Calculated properties

| Crystal | Space group | Case | Theory | Remark | Result | measured |
|---|---|---|---|---|---|---|
| reaction Co(CO)3(NO)* → Co(CO)3* + NO* on the Al/Co termination of CoAl(110) precovered by CH3 at 4.4 per nm² | - | simulation cell of 0.91 nm² in the surface plane | harmonic transition-state theory on r²SCAN+rVV10//rev-vdW-DF2 | the same calculation in rev-vdW-DF2 missed its lab check on clean surfaces' barriers; the barrier may be too high, as the path starts above the reactants' lowest state; the saddle has no imaginary mode on a rigid slab; the energy of spin polarization is rev-vdW-DF2's; the layer rearranges into a higher form than its reference, and a lower one may exist; the slab's lower magnetic state isn't used; may be too fast, as any rise to the separated fragments isn't counted | log10 of the reaction probability per collision from the gas (300 °C, if the layer doesn't block it) 0.0 | - |
| cubic strontium titanium trioxide | - | Er incorporated on the Ti sublattice (ErTi), chemical potentials referenced to the elemental phases | HSE06 | a hybrid suits this metal reservoir poorly; the guest's 4f shell is frozen; not checked against measurements | formation energy with Fermi level in mid gap 2.07 eV; most stable charge with Fermi level in mid gap -1 e; formation energy with Fermi level at valence band top (charge +1) 2.54 eV; formation energy with Fermi level at valence band top (charge -1) 3.74 eV | - |
| amorphous In-Ga-Zn-O (In:Ga:Zn = 10:1:1) | - | In atom (neighbours O at 2.05, 2.06, 2.13, 2.24 and 2.25 Å; nearest metal In at 3.10 Å; 3.58 Å from the defect) at an O vacancy (charge +2; the missing O was bonded to 2 In and 1 Ga; nearest metals Ga at 1.3 Å, In at 2.4 Å, In at 2.5 Å, Zn at 2.9 Å and In at 3.3 Å) | HSE06 on r²SCAN geometries | such values missed their lab check, which had only other elements; a learned potential made the glass; includes a lasting rearrangement of the glass | quadrupole coupling C_Q of ¹¹⁵In 299 MHz; field-gradient asymmetry η 0.32 | - |
| the gas-phase ligand exchange TaCp(CO)4 + Al(CH3)3 → Ta(CH3)(CO)4 + Al(CH3)2Cp | - | - | ωB97X-D3(BJ) | - | reaction entropy at 298 K and 1 bar 18.7 J/(mol K); zero-point contribution to the reaction enthalpy -5.9 kJ/mol | - |
| isolated Au adatom on Cl-passivated Si(111) with one Cl per top-layer Si atom | - | - | HSE06+D3(BJ)//r²SCAN+rVV10 | the same calculation in r2SCAN+rVV10 missed its lab check on metal adatoms; the adatom is metastable, as it's lower once it enters or rearranges the surface; may depend on the cell and k-mesh | adsorption energy from the free atom (negative if bound) -0.636 eV | - |
| surface reaction cyclo[CH(SiCl2)CHCHCHCH]* → (Cp)* + SiCl2* over the (131) surface of C54-type TiSi2, Si/Ti-terminated, axis setting a < b < c | - | - | r²SCAN+rVV10//rev-vdW-DF2 | the same calculation in rev-vdW-DF2 missed its lab check | activation barrier from the adsorbed reactant 0.84 eV | - |
| 6-atom Al cluster on TiN(111) terminated by a complete F layer at the positions of the next N layer | - | lowest-lying isomer found, unreacted with the support | RPBE | the same calculation in r2SCAN+rVV10 missed its lab check; the intact adatom is only metastable; rests on an intact structure that is metastable against reacting with the surface; a cluster changed between flat and heaped in this method; an idealized termination | binding energy per atom against isolated adatoms (positive if bound) 0.87 eV | - |
| reaction Ru(acac)3* + O* → Ru(CH3C(O)CHC(CH2)O)(acac)2* + OH* on Ru(10-15) precovered with 5.9 O per nm² | - | 1.69 nm² cell, acac: acetylacetonate | optB88-vdW//rev-vdW-DF2 | the same calculation in rev-vdW-DF2 missed its lab check on clean surfaces' barriers; the layer rearranges into a higher form than its reference, and a lower one may exist; the search may have missed a lower arrangement of the layer; the clean surface's cell may differ in width | energy of the transition state less that on the clean surface, both relative to the gas 2.70 eV | - |
| O vacancy with added H and OH near the interface of SiO2 on Si(001) (model 3) | - | in the silicon, 0.3 Å away from interface 1 | HSE06 | one site in one model; a lower structure may be missing; not checked against measurements | passivation reaction energy (negative if exothermic) exchanging atoms with H2 molecules and O2 molecules (Fermi level at mid-gap of Si) -3.74 eV; passivation reaction energy (negative if exothermic) from H2O (Fermi level at mid-gap of Si) -1.13 eV | - |
| non-crystalline In2O3 | - | In atom (bonded to 6 O at 2.09 to 2.36 Å) (the higher in coupling of 2 such), defect-free quenched configuration #5 | r2SCAN | such values missed their lab check, which had only other elements; a learned potential made the glass | quadrupole coupling C_Q of ¹¹⁵In 184 MHz; field-gradient asymmetry η 0.61 | - |
| clean tantalum (110) surface | - | ordered monolayer of the carboxylic acid C8H8O2 (R-COOH → RCOO* + ½ H2, R = benzyl), grafting density 3.72 molecules/nm², 2 per simulation cell | optB88-vdW on rev-vdW-DF2 geometries | not checked against measurements; a carboxylate has bent over, and binds through its carbon too | reaction energy per molecule (from the uncoated surface and the gas, negative if favourable) -4.03 eV | - |
| cubic yttrium sesquioxide | - | complex formed by Ge incorporated on the Y sublattice and Hf incorporated on the Y sublattice (GeY–HfY), charge -1, spin 1/2, on the Y site with 6 O at a mean 2.28 Å and the Y site with 6 O at a mean 2.28 Å, about C1 symmetry, nucleus: O with 3 Y at 2.14 to 2.21 Å, 3.39 Å from the atom with the most spin | DD-PBE0 on HSE06 geometries | the sign means little, as η is near 1 | quadrupole coupling eQVzz/h of ¹⁷O 1.27 MHz | - |
| zirconium disilicide (ZrSi2) | Cmcm, orthorhombic | chlorine atoms randomly occupying silicon lattice sites, concentration 9% on the silicon sublattice, 5.9 per 100 sites overall | r²SCAN on PBEsol geometries | - | rough share of the projected density of states at the Fermi level (on Zr) 66 %; rough share of the projected density of states at the Fermi level (on Si) 29 %; rough share of the projected density of states at the Fermi level (on Cl) 5 % | - |
| aqueous etching of the Si-P bond in a SiH2(OH)-PH2 cluster modelling P-doped silicon by anionic NH2O⁻ | - | 3 extra explicit H2O, [etchant] = 1 M, associative pathway | PBE0-D3(BJ)/SMD//B3LYP-D4 | this method missed its lab check | Gibbs energy of the reactant complex relative to the separated reactants (25 °C) -20.8 kJ/mol; Gibbs energy of the first transition state relative to the separated reactants (Si-O forms, 25 °C) 14.4 kJ/mol; Gibbs energy of the first intermediate relative to the separated reactants (adduct, 25 °C) -8.6 kJ/mol; Gibbs energy of the second transition state relative to the separated reactants (Si-P breaks, 25 °C) 6.6 kJ/mol; Gibbs energy of the second intermediate relative to the separated reactants (with the bond broken and a new group on the center, 25 °C) -15.0 kJ/mol; Gibbs energy of the third transition state relative to the separated reactants (H transfer, 25 °C) -16.3 kJ/mol | - |
| zinc-blende GaAs | F-43m | Cr on Ga's site, in its lowest form at each charge | HSE06 | - | transition level above valence band (+1/0) 0.11 eV; pressure coefficient of the transition level's height above the valence band (+1/0) -2 meV/GPa; pressure coefficient of the transition level's depth below the conduction band (+1/0) 119 meV/GPa | GaAs (F-43m): defect level above the valence band = 0.5 eV (for Cr, hole trap, donor-like, Cr3+/Cr4+ level of isolated Cr on Ga site, approximate, photocapacitance and DLTS) |
| O_i near the SiO2/4H-SiC interface on the polar c-plane faces | - | 0.6 Å into the amorphous SiO2 from interface 2, the C face, (000-1), of 4H-SiC against SiO2, bonded to 2 Si at charge 0, bonded to 2 Si at charge -2 | r2SCAN | one site in one model; a metastable level in HSE06; includes a wider rearrangement of the stack; its rebonding leaves an atom further out short of a bond; the defect moves or rebonds away from this site; the same calculation in HSE06 missed its lab check | transition level above valence band of 4H-SiC (0/-1) 2.40 eV | - |
| reaction Cu(C2H5)* + H* → Cu* + C2H6* on Al/Cu-terminated η2-CuAl(001) (axes b < c < a) | - | - | harmonic transition-state theory on rev-vdW-DF2 | this method missed its lab check on barriers; a lower minimum lies just before the saddle | log10 of the forward rate constant in s⁻¹ (200 °C, per site at unit coverages) 2.0; log10 of the forward rate constant in s⁻¹ (300 °C, per site at unit coverages) 4.0; log10 of the forward rate constant in s⁻¹ (400 °C, per site at unit coverages) 5.4 | - |
| clean NiAl(110) surface | - | ordered monolayer of the phosphonic acid C12H27O3P (R-PO(OH)2 → RPO3* + H2, R = dodecyl) | optB88-vdW on rev-vdW-DF2 geometries | this kind of calculation missed its lab check; at one density or more, the molecules pull a cation off the surface, and may etch it | packing density with the lowest energy per molecule (out of 3.46 and 4.33) 3.46 molecules/nm² | - |
| gas-phase protolysis TaH3Cp2 + N2H4 → TaH2(NH2NH)Cp2 + H2 | - | - | transition-state theory with Eckart tunneling on r²SCAN-D4//ωB97X-D3(BJ) | the same calculation in ωB97M-V missed its lab check on rates; part of the path wasn't followed, so the barrier may be higher | log10 of the rate constant in cm³ molecule⁻¹ s⁻¹ (100 °C, high-pressure limit) -40.6; log10 of the rate constant in cm³ molecule⁻¹ s⁻¹ (200 °C, high-pressure limit) -35.0; log10 of the rate constant in cm³ molecule⁻¹ s⁻¹ (300 °C, high-pressure limit) -31.3; log10 of the rate constant in cm³ molecule⁻¹ s⁻¹ (400 °C, high-pressure limit) -28.7 | - |
| pre-reaction complex of the gas-phase protolysis ScCl3 + CH3CH2OH → Sc(CH3CH2O)Cl2 + HCl | - | in the singlet electronic state | PW6B95-D3(BJ)//ωB97X-D3(BJ) | not checked against measurements | enthalpy at 298 K relative to the separated reactants -140.9 kJ/mol | - |
| amorphous Al2O3/amorphous SiO2 heterostructure | - | O atom (bonded to 3 Al at 1.77 to 1.86 Å; 2.4 Å from the defect's centre; 2.9 Å into the amorphous Al2O3 from the interface) at an O vacancy (charge -2; 5.2 Å into the amorphous Al2O3 from the interface) in a stack | HSE06 ΔSCF | atoms' shifts narrowly missed their lab check; one small model of the interface | core-level O 1s binding-energy shift (relative to the same atom without the defect) -0.84 eV | - |
| ScF3(100) at its fivefold site | - | reaction Sc* + 3 F* + 3 CH3SH(g) → Sc vacancy + Sc(SCH3)3(g) + 3 HF(g) at a top Sc atom (originally bonded to 5 F), 1.62 nm² cell | HSE06-D3(BJ)//r²SCAN+rVV10 | r2SCAN+rVV10 missed its lab check on which materials etch; includes a rearrangement of the surface; the vacancy's form may be peculiar to r2SCAN+rVV10 | overall reaction energy per atom removed 8.43 eV | - |
| corundum (aluminum(III) oxide) | - | Nb incorporated on the Al sublattice (NbAl), total magnetic moment 1 μB for q = +1 and 2 μB for q = 0 | r2SCAN | such energies were too low in their lab check | vertical emission energy if radiative (electron capture at charge +1) 1.98 eV; vertical photoionization energy (electron release from charge 0) 4.28 eV; vertical emission energy if radiative (hole capture at charge 0) 2.87 eV; vertical photoionization energy (hole release from charge +1) 5.17 eV | - |
| bare Mo(110) | - | O atom (bonded to C, and to Mo of the surface) of intact adsorbed Cr(CO)6, coverage 0.89 per nm² | r²SCAN on r²SCAN+rVV10 geometries | - | Bader charge of O (ground state) -1.14 e; Bader charge of O (with the core hole, counting its charge) -0.77 e; adsorbate's gain of Bader electrons with the core hole (which overstates the charge transfer) 0.86 | - |
| vanadium disilicide (VSi2) | P6_222, hexagonal | S bound to the V vacancy | r²SCAN+rVV10 on rescaled r²SCAN geometries | not checked against measurements | log10 of the vacancies per host atom needed to trap half of the S (100 °C) -50.7; log10 of the vacancies per host atom needed to trap half of the S (400 °C) -28.7; log10 of the vacancies per host atom needed to trap half of the S (800 °C) -18.5 | - |
| α-cristobalite SiO2(101) with 4.9 OCH3 per nm² | - | etch step (*O)3Si(OCH3) + H2O(g) → (*O)3Si(OH) + CH3OH(g) (H2O replacing OCH3), 1.63 nm² cell | HSE06-D3(BJ)//r²SCAN+rVV10 with a CCSD(T) cluster correction | not checked against measurements | adsorption energy before reaction (negative if bound) -0.41 eV; reaction energy (from the separated reactants to the separated products) 0.20 eV; reaction energy (from the separated reactants to the adsorbed products, before desorption) -0.17 eV; desorption energy of the gaseous product 0.37 eV | - |
| silicon in fcc copper at the (111)/(-1-15)[1-10] asymmetric tilt boundary (Σ = 9) | - | one impurity atom per 1.00 nm² | PBEsol | the same calculation in r2SCAN missed its lab check | segregation energy from a substitutional site in bulk Cu (negative if bound) (most stable site) -0.21 eV | - |
| amorphous In-Ga-Zn oxide (In:Ga:Zn = 2:3:1) | - | Ga atom (bonded to 4 O; 3.96 Å from the defect) at interstitial H (charge +1; as a hydroxyl; nearest metals Zn at 2.3 Å, Zn at 2.4 Å, Ga at 2.4 Å, Ga at 2.5 Å and In at 3.0 Å) | r2SCAN | such values missed their lab check; a learned potential made the glass | quadrupole coupling C_Q of ⁷¹Ga 21.5 MHz; field-gradient asymmetry η 0.35 | - |
| the gas-phase abstraction SiCl4 + GeH3 → SiCl3 + GeH3Cl | - | - | ωB97X-D3(BJ) | - | Si-Cl distance (reacting bond in the first reactant) 2.02 Å; Si-Cl Mayer bond order (reacting bond in the first reactant) 1.25; Hirshfeld charge on the Si in the first reactant 0.34 e | - |
| N_O-F complex near the a-SiO2/a-InGaZnO4 interface | - | 6.5 Å into the a-InGaZnO4 from interface 1 | HISS | one site in one model; the glass itself may hold the carrier; includes a wider rearrangement of the stack; an unsure charge correction; the same calculation in HSE06 missed its lab check | transition level above valence band of amorphous InGaZnO4 (+6/+4) 0.61 eV | - |
| wurtzite zinc monoxide | P6_3mc, hexagonal | Sr incorporated on the Zn sublattice (SrZn), defect charge q = 0, orientation-averaged | HSE06 (partly with r²SCAN force constants) + T-matrix and Boltzmann transport | the same calculation in r2SCAN missed its lab check | lattice thermal conductivity at 300 K (1e17 defects/cm³) 54.1 W/(m K); lattice thermal conductivity at 300 K (1e18 defects/cm³) 53.4 W/(m K); lattice thermal conductivity at 300 K (1e19 defects/cm³) 48.4 W/(m K); lattice thermal conductivity at 300 K (1e20 defects/cm³) 33.6 W/(m K); lattice thermal conductivity at 300 K (1e21 defects/cm³) 15.2 W/(m K) | - |
| carborundum (SiC) | P6_3mc, hexagonal | substitutional Cu on the Si site at the Si-core 90° Shockley partial in the basal plane, 4H polytype, Burgers vector 1/3⟨1-100⟩, line along ⟨11-20⟩, glide plane (0001), core structure: glide set, with the single-period reconstruction, one defect per 12.3 Å of line | r2SCAN | not checked against measurements | transition level above the bulk valence band (+1/0, at the core) 0.86 eV; transition level above the bulk valence band (0/-1, at the core) 1.10 eV; transition level above the bulk valence band (+1/0, in the bulk) 0.02 eV; transition level above the bulk valence band (0/-1, in the bulk) 0.97 eV; transition level above the bulk valence band (-1/-2, in the bulk) 1.63 eV; transition level above the bulk valence band (-2/-3, in the bulk) 2.35 eV | - |